An O vacancy with 2 N in place of 2 O beside it (charge +6; 0.1 Å into the amorphous Al2O3 from the interface; nearest its centre are N at 0.4 Å, N at 0.9 Å and Al at 2.3 Å) in a stack of amorphous Al2O3 on amorphous InGaZnO4 was studied in PBEsol on HSE06 geometries (remark: atoms' shifts narrowly missed their lab check; one small model of the interface; includes a wider rearrangement of the stack; an unsure alignment; atoms move off their sites), where its initial-state ΔBE(O 1s) due to the defect (single atom, lower ΔBE of 2 site types 3.1 Å from defect center) equals 1.22 eV, its defect-induced chemical shift of the oxygen 1s binding energy (initial state, one atom, higher-valued of 2 environments at 3.1 Å from the defect centre) equals 1.32 eV, its defect-induced Al 2p core-level binding-energy shift without final-state effects, for an individual atom 3.3 Å from the defect centre equals 0.69 eV, its defect-induced In 3d core-level binding-energy shift without final-state effects, for an individual atom 3.3 Å from the defect centre equals 0.74 eV, its initial-state ΔBE(O 1s) due to the defect (single atom, lower ΔBE of 2 site types 3.5 Å from defect center) equals 1.61 eV and its defect-induced chemical shift of the oxygen 1s binding energy (initial state, one atom, higher-valued of 2 environments at 3.5 Å from the defect centre) equals 1.76 eV. Within PBEsol on HSE06 geometries, an O vacancy (charge +2; 4.5 Å into the orthorhombic Hf0.5Zr0.5O2 from the interface; nearest its centre are O at 2.1 Å, O at 2.3 Å and Zr at 2.3 Å) in a stack of orthorhombic Hf0.5Zr0.5O2(100)/amorphous SiO2 stack (remark: atoms' shifts narrowly missed their lab check; one small model of the interface; the alloy is an ordered stand-in) is found to have an initial-state ΔBE(O 1s) due to the defect (single atom, lower ΔBE of 2 site types 2.7 Å from defect center) of 0.28 eV, a defect-induced chemical shift of the oxygen 1s binding energy (initial state, one atom, higher-valued of 2 environments at 2.7 Å from the defect centre) of 0.53 eV, a defect-induced O 1s core-level binding-energy shift without final-state effects, for an individual atom 2.8 Å from the defect centre of 0.19 eV, a defect-induced O 1s core-level binding-energy shift without final-state effects, for an individual atom 2.9 Å from the defect centre of 0.23 eV, a defect-induced O 1s core-level binding-energy shift without final-state effects, for an individual atom 3.0 Å from the defect centre of 0.26 eV and a defect-induced Zr 3d core-level binding-energy shift without final-state effects, for an individual atom 3.2 Å from the defect centre of 0.19 eV.